DFT results

Crystal, Symmetry, Functional, Remark, Result
GdInO3, "R-3c, no. 167", DFT-HSE06, doubtful, reciprocal of the direction-averaged inverse hole effective mass 1.188 m0
Na3HF2, P-3m1, DFT-r2SCAN, doubtful, reciprocal of the direction-averaged inverse hole effective mass 1.873 m0
ScPO4, P21/c, MGGAC, -, reciprocal of the direction-averaged inverse hole effective mass 1.209 m0
MgCdSnSe2S, "Cm, no. 8", r2SCAN+D3(BJ)-ATM, -, reciprocal of the direction-averaged inverse hole effective mass 0.475 m0; formation energy referenced to the P3m1 phases of MgCdSnS3 and MgCdSnSe3 5.425 meV atom⁻¹
Zn2SeCl2, "P-3m1, no. 164", PBEsol+D3, doubtful, reciprocal of the direction-averaged inverse hole effective mass 0.371 m0
NaAlSe2, "I-42d, no. 122", DFT-r2SCAN, -, reciprocal of the direction-averaged inverse hole effective mass 0.639 m0
SbAsP6, R3, DFT-r2SCAN, doubtful, reciprocal of the direction-averaged inverse hole effective mass 0.612 m0
YK2BiSeS3, "Pm, no. 6", DFT-PBEsol, doubtful, reciprocal of the direction-averaged inverse hole effective mass 0.600 m0
Li2Ba2SbBi, "P-6m2, no. 187", rVV10, -, reciprocal of the direction-averaged inverse hole effective mass 0.188 m0
In2Ga2S3Se, P3m1, rVV10, -, reciprocal of the direction-averaged inverse hole effective mass 0.311 m0; polycrystalline shear modulus in the Voigt-Reuss-Hill approximation 16.09 GPa; isotropic Young's modulus in the Voigt–Reuss–Hill (VRH) scheme 41.26 GPa; C11 79.00 GPa; C12 24.94 GPa
Fr2Cs3RbH6, "Cm, no. 8", DFT-PBEsol, doubtful, reciprocal of the direction-averaged inverse hole effective mass 0.617 m0
InGa4SbP4, "Cm, no. 8", DFT-PBEsol, -, reciprocal of the direction-averaged inverse hole effective mass 0.266 m0; polycrystalline shear modulus in the Voigt-Reuss-Hill approximation 42.67 GPa; isotropic Young's modulus in the Voigt–Reuss–Hill (VRH) scheme 107.0 GPa; highest Γ-point phonon frequency of the simulation cell 368.6 cm⁻¹; formation energy referenced to the Imm2 phases of InGa4Sb5 and InGa4P5 26.94 meV atom⁻¹; Poisson's ratio (Voigt–Reuss–Hill average) 0.254
Sb2OSeS, "P1, no. 1", r2SCAN+D3(BJ), doubtful, reciprocal of the direction-averaged inverse hole effective mass 0.568 m0
YInSe3, "Pnma, no. 62", DFT-r2SCAN, -, reciprocal of the direction-averaged inverse hole effective mass 0.456 m0
CaAg2S2, "P-3m1, no. 164", DFT-PBEsol, -, reciprocal of the direction-averaged inverse hole effective mass 0.358 m0; polycrystalline shear modulus in the Voigt-Reuss-Hill approximation 30.25 GPa; isotropic Young's modulus in the Voigt–Reuss–Hill (VRH) scheme 79.43 GPa; C11 113.8 GPa; C12 54.74 GPa
Ca4BiS2Br, "I4/mmm, no. 139", DFT (LDA), -, reciprocal of the direction-averaged inverse hole effective mass 0.362 m0